With optB88-vdW//rev-vdW-DF2, we obtain for TiCl* → Ti* + Cl* on Al-terminated γ-TiAl(110) (remark: this method puts whole depositions too far uphill) a ΔE_r (each adsorbed species calculated separately) of 0.90 eV.
With rev-vdW-DF2, we obtain for the conversion of Al(CH3CH(CH2)CH3)2 and RuCl2(CO)3 into Al(CH3CH(CH2)CH3)2Cl and RuCl(CO)3 (all adsorbed) on the aluminum-terminated (100) face of RuAl (remark: this method puts whole depositions too far uphill) a ΔE_r (each adsorbed species calculated separately) of -1.24 eV.
With r2SCAN+rVV10//rev-vdW-DF2, we obtain for splitting of chemisorbed CH3CCH2 into adsorbed CH3CCH and a hydrogen adatom on Si-terminated C54-type TiSi2(111) (remark: not checked against measurements) a ΔE_r (each adsorbed species calculated separately) of -0.03 eV.
With ωB97M-V//r2SCAN+rVV10, we obtain for the reaction Mo(NMe2)3* + H2 → MoH(NMe2)2* + HNMe2 on amorphous Al2O3 with 7.2 OH per nm², carrying the product of O-H* + Mo(NMe2)4 → O-Mo(NMe2)3* + HNMe2 (1.11 nm² cell) (remark: not checked against measurements; a structure isn't fully relaxed; one patch of a glass that a learned potential made; the precursor's own reaction is doubtful; the slab has a lower form) a net reaction energy with reactants and products at infinite separation of 0.89 eV.